Compound & Functional & Remark & Calculated electronic band gap ignoring tail states [eV] \\
\hline
amorphous Ge9Ga8S46.5Te36.5 & hybrid DFT (HSE06) & a learned potential made the glass & 1.643 \\
Ge27Se44.5Te28.5 glass & hybrid DFT (HSE06) & a learned potential made the glass & 1.783 \\
amorphous Ge33Si18Ga7Se42 & hybrid DFT (HSE06) & a learned potential made the glass & 1.873 \\
Sb19Se40.5Te40.5 glass & hybrid DFT (HSE06) & a learned potential made the glass & 1.199 \\
As44Te56 glass & r2SCAN+D3 & a learned potential made the glass & 0.981 \\
amorphous Si20Te80 & hybrid DFT (HSE06) & a learned potential made the glass & 1.496 \\
As30Ge19S36.2Se14.8 glass & hybrid DFT (HSE06) & a learned potential made the glass & 2.315 \\
amorphous Si20Ge8Te72 & hybrid DFT (HSE06) & a learned potential made the glass & 1.499 \\
As43Sb9Se48 glass & r2SCAN+D3 & a learned potential made the glass & 1.564 \\
amorphous As21Ge7Se72 & hybrid DFT (HSE06) & a learned potential made the glass & 2.264 \\
Ge18Si7Se75 glass & hybrid DFT (HSE06) & a learned potential made the glass & 2.593 \\
As39Te61 glass & hybrid DFT (HSE06) & a learned potential made the glass & 1.262 \\
Si13Ga5Se59Te23 glass & hybrid DFT (HSE06) & a learned potential made the glass & 1.834 \\
amorphous Ge29As24Se34.8S12.2 & hybrid DFT (HSE06) & a learned potential made the glass & 1.970 \\
As36Ge13Te51 glass & hybrid DFT (HSE06) & a learned potential made the glass & 1.383 \\
Ge22Se78 glass & r2SCAN+D3 & a learned potential made the glass & 1.736 \\
Ge23Ga14S63 glass & hybrid DFT (HSE06) & a learned potential made the glass & 2.922 \\
Ge9Sb9Te50.8Se31.2 glass & hybrid DFT (HSE06) & a learned potential made the glass & 1.437 \\
As32Sb15Te29.7S23.3 glass & hybrid DFT (HSE06) & a learned potential made the glass & 1.702 \\
Ge37Sb17Te46 glass & hybrid DFT (HSE06) & a learned potential made the glass & 1.231 \\
Ge20Te80 glass & hybrid DFT (HSE06) & a learned potential made the glass & 1.271 \\
Ge22As19Si15Se44 glass & hybrid DFT (HSE06) & a learned potential made the glass & 1.969 \\
As39Ge7Si6S48 glass & r2SCAN+D3 & a learned potential made the glass & 1.981 \\
amorphous Ge36Se64 & hybrid DFT (HSE06) & a learned potential made the glass & 2.185 \\